Calculated properties

substitutional Mn on the Al site at the Σ3 (112)[1$\bar{1}$0] symmetric tilt grain boundary of CsCl-type IrAl, one solute atom per 0.88 nm²
functional: RPBE
remark: not checked against measurements
Rice-Wang change in work of separation per solute atom, solute at its most stable site on either fracture surface (negative if embrittling): 0.40 eV

tungsten substituting for nickel at the Σ9 (221)[1$\bar{1}$0] symmetric tilt grain boundary in CsCl-type NiAl, one solute atom per 0.74 nm²
functional: GGA-PBEsol
remark: not checked against measurements; the cut leaves faces that lie above the crystal's plain ones
Rice-Wang change in work of separation per solute atom, solute at its most stable site on either fracture surface (negative if embrittling): 0.11 eV